Computed values

At the r2SCAN ΔSCF on r2SCAN+rVV10 geometries level, a Zn atom (in C2H5O3Zn; bonded to C, and to 2 O of the surface) of the adsorbed product of the step O-ZnEt* + O3 → O-Zn(CH2CH2-OOOH)* (earlier: ZnEt2 binds at O-H and loses Et as C2H6) on hydroxylated wurtzite ZnO(0001), with 5.6 bridging OH per nm² (coverage 0.92 per nm²) (remark: its lab check passed, but had no case like this; the slab has an unscreened polarization field; the product may have lower forms) shows a final-state (screening) part of the Zn 2p3/2 shift (relative to the substrate's own line) of -0.09 eV.